DFT results

* HfTiSi₈C₁₀ [No. 8]: PBEsol0 (remark: doubtful: it includes the strain energy of another functional's geometry) mixing energy relative to TiSi₄C₅ and HfSi₄C₅ in the Imm2 structure 0.272 meV atom⁻¹